At the r²SCAN level, CaScAlSiO$_6$ (#14) (remark: without LO-TO splitting) shows a highest phonon wavenumber at q = 0 (without LO–TO splitting) of 1044 cm-1.

At the r²SCAN+rVV10 level, BaCa$_2$As$_2$ (#164) (remark: without LO-TO splitting) shows a highest phonon wavenumber at q = 0 (without LO–TO splitting) of 211 cm-1.